First-principles data

When Hf2TiSe6 [R-3] (+1.5% biaxial strain in the (0001) plane) is calculated with r2SCAN+D3(BJ), the ε_⊥ (normal to the (0001) plane) is -0.725 %.
We ran r²SCAN on Ru2WNbTa2 [Cmmm, no. 65] (external pressure of 10 GPa) (remark: without LO-TO splitting) and found that its highest-frequency Γ mode without LO–TO splitting is 257 cm-1.